r2SCAN meta-GGA gives MnFe2Pd [Immm] a formation energy of -0.07 eV/atom.

r2SCAN meta-GGA predicts that InGeO [C2/c] has a formation energy of -1.01 eV/atom.

r2SCAN meta-GGA predicts that CoMnB2 [Pmc21] has a formation energy of -0.31 eV/atom.

r²SCAN+rVV10 predicts that RhSbSe [P213] has a formation energy of -0.65 eV/atom.

r2SCAN meta-GGA predicts that Rh13Co12H7 [R-3m] has a formation energy of 0.06 eV/atom.

r2SCAN meta-GGA gives W2SrO7 [P21/c] a formation energy of -2.57 eV/atom.

r2SCAN meta-GGA predicts that Ba2Mn2OSe2F2 [I4/mmm] has a formation energy of -2.58 eV/atom.

r2SCAN meta-GGA gives NiGe3 [P-3m1] a formation energy of -0.07 eV/atom.

r2SCAN meta-GGA gives ScHf7NiPd9Sn8 [R3m] a formation energy of -0.71 eV/atom.

r²SCAN+rVV10 predicts that Ge2SiP4 [P-3m1] has a formation energy of 0.05 eV/atom.

r²SCAN+rVV10 gives Cd2AsSe4F [P1] a formation energy of -0.74 eV/atom.

r2SCAN meta-GGA gives MnCrY2C4 [Pmn21] a formation energy of -0.15 eV/atom.

r²SCAN+rVV10 predicts that Ge2TeS6 [P21] has a formation energy of -0.22 eV/atom.

r²SCANh gives NaAgAl2S4 [Pc] a formation energy of -1.19 eV/atom.

r2SCAN meta-GGA gives TaMnAl [Cmcm] a formation energy of -0.31 eV/atom.

r2SCAN meta-GGA gives PtLi2O2 [Immm] a formation energy of -1.47 eV/atom.

r²SCAN+rVV10 predicts that NiAgPS4 [C2/m] has a formation energy of -0.29 eV/atom.

r²SCAN+rVV10 predicts that NiMnS2 [P3m1] has a formation energy of -0.68 eV/atom.

r2SCAN meta-GGA gives AgMoBaP3 [Pc] a formation energy of -0.65 eV/atom.

r²SCAN+rVV10 gives SiAs2Se5 [P-1] a formation energy of -0.21 eV/atom.

r2SCAN meta-GGA gives Y2AgCuO4 [P-4m2] a formation energy of -2.53 eV/atom.

r2SCAN meta-GGA gives In9B [P-3m1] a formation energy of 0.04 eV/atom.

optB86b-vdW predicts that AsSeS [C2/m] has a formation energy of -0.05 eV/atom.

r2SCAN meta-GGA predicts that NiBa2Ge2P5 [P-1] has a formation energy of -0.62 eV/atom.